Simulation summary

| compound | system | functional | remark | core-level In 3d binding-energy shift (relative to its element's mean in the defect-free film) [eV] |
|---|---|---|---|---|
| amorphous multicomponent oxide with In, Ga and Zn cations in a mole ratio of 3:1:1 | In atom (neighbours O at 2.06, 2.13, 2.13, 2.14 and 2.19 Å; nearest metal In at 3.13 Å; 2.26 Å from the defect) at an O vacancy (charge +2; the missing O was bonded to 2 In and 1 Ga; nearest metals Ga at 2.1 Å, In at 2.2 Å, In at 2.3 Å, In at 3.2 Å and Zn at 3.3 Å) | LAK ΔSCF on r2SCAN geometries | not checked against measurements; a learned potential made the glass; includes a lasting rearrangement of the glass; without the cell's charged background, about 0.2 eV higher per unit of positive charge | 0.11 |
| amorphous InGaO_x (In/Ga = 2/1) | In atom (with a share of the trapped electrons; neighbours O at 2.15, 2.16, 2.21, 2.29 and 2.50 Å; nearest metal In at 3.01 Å; 2.0 Å from the defect) at an O vacancy (charge 0; the missing O was bonded to 3 In and 1 Ga; nearest metals In at 2.0 Å, In at 2.1 Å, In at 2.1 Å, Ga at 2.3 Å and Ga at 4.0 Å) | HSE06 ΔSCF on r2SCAN geometries | not checked against measurements; a learned potential made the glass; it may ionize in a larger cell | -0.87 |